With r²SCAN, we obtain for interstitial arsenic atom at a pure-edge Lomer dislocation in cubic Si (space group Fd3̄m) (Burgers vector 1/2⟨110⟩, line along ⟨110⟩, glide plane (001), core structure: 5/7 ring, one defect per 15.4 Å of line) (remark: the crystal between the cell's cores is strongly sheared) a nearest-neighbour distance of As in the bulk, charge state 0 of 2.26 Å, a Löwdin atomic charge on As in the bulk (q = 0) of -0.04 e, a Hirshfeld-projected atomic moment of arsenic in the bulk for defect charge 0 of 0.35 Bohr magnetons and a V_rel in bulk (charge state 0) of 19.9 Å3.